First-principles data

Task: estimate the DFT (PBEsol) result for rutile TiO2 with 1 Al for Ti and 1 V for Ti in 8 formula units (lowest arrangement found, stress-free, space group P1) (remark: not checked against measurements).
Answer: lowest non-acoustic phonon frequency at the gamma point (24-atom cell, LO-TO splitting omitted) 95 cm^-1 and highest optic-mode wavenumber at the Brillouin-zone centre (cell of 24 atoms, LO–TO splitting omitted) 834 cm^-1

Q: What does r2SCAN-D4//ωB97X-D3(BJ) give for the gas-phase abstraction Ti(N(CH3)2)4 + H → Ti(CH3NCH2)(N(CH3)2)3 + H2 (remark: the same calculation in ωB97M-V missed its lab check on transition metals' reaction enthalpies)?
A: The reaction enthalpy ΔHr (298 K) is -69.7 kJ/mol.

Q: What does ωB97M-V/C-PCM//B3LYP-D4 with no outer waters give for [Ta(H3SiO4)(OH)4(H2O)](aq) + H4SiO4(aq) = [Ta(H3SiO4)2(OH)3(H2O)](aq) + H2O (ligand, in any protonation state: silicate) (remark: not checked against measurements, and ωB97M-V/SMD's mean absolute error on binding constants is 8.1 log units)?
A: The log Keq at 25 °C is 2.1.

Q: What does PBEsol + Landauer transport give for substitutional P on the Al site at the Σ7(321)[-111] symmetric tilt grain boundary in CsCl-type NiAl (1.09 at/nm² of solute) (remark: the same calculation in r2SCAN missed its lab check on pure metals' clean boundaries; may not be converged)?
A: The ΔRA relative to the clean boundary is 0.080 fΩ m², the AR is 0.789 fΩ m², the mean reflection coefficient for electrons is 45.3 % and the ballistic Landauer conductance per unit area is 0.5736 ×10¹⁵ S/m².

Q: What does HSE06 on r2SCAN geometries give for a Zn atom (bonded to 4 O; 3.14 Å from the defect) at an O vacancy holding two H (charge 0; as two H on metals; the missing O was bonded to 2 In and 1 Zn; nearest metals Zn at 1.9 Å, In at 2.0 Å, In at 2.1 Å, In at 3.1 Å and In at 3.4 Å) in amorphous In-Zn mixed oxide with a molar In-to-Zn ratio of 1:1 (remark: such values missed their lab check; a learned potential made the glass; includes a lasting rearrangement of the glass)?
A: The ⁶⁷Zn C_Q is 29.5 MHz.

Q: What does r2SCAN-D4//ωB97X-D3(BJ) give for the reaction of CrO2Cl2 with Si2H6 to form CrO2(SiH3)Cl and SiH3Cl in the gas phase (remark: not checked against measurements)?
A: The activation enthalpy at 298 K relative to the separated reactants on the singlet surface is 147.1 kJ/mol.

Task: estimate the hybrid DFT (HSE06) result for Y-doped wurtzite Al0.75Sc0.25N with Y on 16.7% of cation sites (σ = 0, single SQS configuration, Al28Sc12Y8N48) (remark: the same calculation in r2SCAN+rVV10 missed its lab check).
Answer: ε∞ (E ⊥ c) 4.95 and high-frequency relative permittivity ε∞ along c 5.13

Q: What does harmonic transition-state theory on optB88-vdW//rev-vdW-DF2 give for the cleavage of adsorbed CHOH into adsorbed HCO and one H adatom on the Si-terminated (021) face of TiSi2 in the C49 structure (lattice constants ordered a < c < b) (remark: the same calculation in rev-vdW-DF2 missed its lab check on barriers)?
A: The log10 kf(200 °C) in s⁻¹ is 10.7, the log10 kf(300 °C) in s⁻¹ is 11.2, the log10 kf(400 °C) in s⁻¹ is 11.5 and the log10 of the reverse rate constant in s⁻¹ at 300 °C, per site at unit coverages is 4.1.

Task: estimate the DFT (r2SCAN) result for a Ga atom (bonded to 5 O; 2.72 Å from the defect) at an O vacancy holding two H (charge +2; as one H on metal and a hydroxyl; the missing O was bonded to 1 In and 2 Ga; nearest metals Ga at 1.6 Å, In at 2.1 Å, Ga at 2.7 Å, Ga at 3.0 Å and In at 3.2 Å) in amorphous In-Ga mixed oxide with a molar In-to-Ga ratio of 1:1 (remark: not checked against measurements; a learned potential made the glass; without the cell's charged background, about 0.2 eV higher per unit of positive charge; with the core hole its sign may differ).
Answer: initial-state contribution to the Ga 1s binding energy shift from the average over Ga atoms in the defect-free film 0.25 eV and change in the atom's initial-state Ga 1s binding energy on introducing the defect 0.20 eV

Q: What does B2GP-PLYP-D3(BJ)//ωB97X-D3(BJ) give for e + CHF2Br → H + CF2Br+ + 2e (dissociative ionization, gas phase) (remark: this method's mean absolute error is over its lab check's limit)?
A: The thermochemical threshold at 0 K is 12.54 eV.

Task: estimate the LAK on r2SCAN geometries result for a Ga atom (bonded to 4 O; 3.61 Å from the defect) at an O vacancy (charge 0; the missing O was bonded to 2 Ga and 2 Zn; nearest metals Ga at 1.5 Å, Ga at 1.7 Å, Zn at 2.5 Å, Zn at 2.6 Å and Ga at 3.3 Å) in amorphous Ga-Zn oxide (Ga:Zn = 5:1) (remark: such values missed their lab check; a learned potential made the glass).
Answer: ⁷¹Ga QCC (C_Q) 9.4 MHz

Q: What does scalar-relativistic CCSD(T) give for the beryllium–chlorine neutral-atom pair in isolation (collision: head-on, energy: CM frame, electronic state: lowest found) (remark: not checked against measurements)?
A: The closest-approach distance at 1000 eV is 0.2647 Å and the closest-approach distance at 3000 eV is 0.1424 Å.